{"formula": "ordered Sr0.5Ca0.5Bi3", "sg": "#65", "case": "P4/mmm-ordered", "xc": "PBEsol", "D(E) averaged from about 0.4 eV below to about 0.4 eV above EF [states/eV per atom]": 0.501}
{"formula": "Hg2Be3Se3Te2", "sg": "#8", "case": "uniaxial [010] strain of +2%, laterally clamped", "xc": "PBEsol", "calculated VBM–CBM gap [eV]": 0.55}
{"formula": "C5H4N2O3Se2", "sg": "#2", "case": "at a pressure of 6 GPa", "xc": "revPBE0", "calculated VBM–CBM gap [eV]": 3.28}
{"formula": "ZrMnRhGe", "sg": "F-43m", "xc": "PET-OMat-S+D3(BJ) (machine-learned potential)", "formation energy per atom [eV/atom]": -0.53}
{"formula": "Cu3AuSn6", "sg": "#166", "case": "-2% [0001] uniaxial strain", "xc": "HSE06", "calculated VBM–CBM gap [eV]": 0.00}
{"formula": "C5H10N2Te2", "sg": "C2/c", "case": "at 4 GPa", "xc": "LDA", "average electron effective mass [m_0]": 1.17}
{"formula": "Ta4MoRuC2N4", "sg": "#8", "xc": "r²SCAN", "lattice parameter a [Å]": 10.23, "b lattice parameter [Å]": 5.813, "cell length c [Å]": 5.380, "theoretical density [g/cm³]": 12.00, "mean NN distance [Å]": 2.045, "lattice angle β of the conventional cell [degrees]": 120.0}
{"formula": "Fe3Ir4Si", "sg": "#139", "xc": "PBEsol", "net magnetic moment μ [Bohr magnetons per atom]": 0.00}